{"compound": "transition state of the gas-phase protolysis InCp + HBr → InBr + CpH", "system": "singlet reaction channel", "method": "ωB97X-D3(BJ)", "H-C distance (forming bond) [Å]": 1.57, "H-C Mayer bond order (forming bond)": 0.29}